Computed values

Compound  System  Functional  Remark  Result
Si–C scission (cluster: SiF3-CH3, model for: low-k OSG, etchant: aq. OH⁻)  no further explicit waters, etchant at 1 mol/L, associative path  LC-ωPBE-D3(BJ)/SMD//B3LYP-D4  this method missed its lab check; the change with temperature is unreliable; with so few waters the separated reactants lie too high, so the etchant seems too reactive  log10 of the pseudo-first-order Eyring rate constant per bond in s⁻¹ at 80 °C and 1 mol/L etchant -10.3
Si-Si bond cleavage in Si(SiH3)(OH)2-SiH3 (a cluster model of silicon) by HCl in aqueous solution  3 extra explicit H2O, [preassociated etchant] = 1 M, direct route, no adduct  LC-ωPBE-D3(BJ)/SMD//B3LYP-D4  this method missed its lab check; the change with temperature is unreliable  log10 of the per-bond transition state theory rate in s⁻¹ at 80 °C with 1 M preformed etchant complex -6.1
Si–N scission reaction between F⁻ and a water-solvated silicon nitride cluster (Si(OH)3-NH2)  no further explicit waters, etchant at 1 mol/L, associative path  ωB97M-V/C-PCM//B3LYP-D4  this method missed its lab check; the change with temperature is unreliable; with so few waters the separated reactants lie too high, so the etchant seems too reactive; ωB97M-V's Si-N barriers are far below those from measured etch rates  log10 of the pseudo-first-order Eyring rate constant per bond in s⁻¹ at 80 °C and 1 mol/L etchant 2.0
the aqueous cleavage of the Si-O bond of SiF3-OSi(OH)3 (a cluster model of SiO2) by F⁻ with NH4⁺  3 further explicit waters, etchant at 1 mol/L, its parts already together, associative path  LC-ωPBE-D3(BJ)/SMD//B3LYP-D4  this method missed its lab check; the change with temperature is unreliable  log10 of the per-bond transition state theory rate in s⁻¹ at 80 °C with 1 M preformed etchant complex 7.2
the aqueous cleavage of the Ge-H bond of GeH2(GeH3)-H (a cluster model of germanium) by F⁻  3 further explicit waters, etchant at 1 mol/L, direct path with no adduct  PBE0-D3(BJ)/SMD//B3LYP-D4  this method missed its lab check; the change with temperature is unreliable; ωB97M-V's barriers for Ge and SiGe are far above those from measured etch rates  log10 of the pseudo-first-order Eyring rate constant per bond in s⁻¹ at 80 °C and 1 mol/L etchant -13.3
Si–H bond cleavage in the silicon cluster model Si(SiH3)2(OH)-H by OH⁻ in aqueous solution  explicit solvation by 3 further H2O, 1 mol dm⁻³ etchant, by an associative mechanism  ωB97M-V/C-PCM//B3LYP-D4  this method missed its lab check; the change with temperature is unreliable  log10 of the pseudo-first-order Eyring rate constant per bond in s⁻¹ at 80 °C and 1 mol/L etchant 5.3
the aqueous cleavage of the Si-N bond of Si(NH2)2F-NHSiH3 (a cluster model of silicon nitride) by HF2⁻  3 further explicit waters, etchant at 1 mol/L, associative path  PBE0-D3(BJ)/SMD//B3LYP-D4  this method missed its lab check; the change with temperature is unreliable; probably overstates the barrier, as another protonated group would leave first; another path, with a much lower barrier, may be taken instead; ωB97M-V's Si-N barriers are far below those from measured etch rates  log10 of the pseudo-first-order Eyring rate constant per bond in s⁻¹ at 80 °C and 1 mol/L etchant 3.8
Si–Sn oxidation by H2O2(aq) in SiGeSn modeled as the SiH3-SnH3 cluster  extra explicit H2O: 3, etchant: 1 mol/L, reaction type: multistep oxidation  DLPNO-CCSD(T)/CBS//B3LYP-D4 plus ωB97M-V/SMD solvation  this method missed its lab check; the change with temperature is unreliable  log10 of the pseudo-first-order Eyring rate constant per bond in s⁻¹ at 80 °C and 1 mol/L etchant -6.5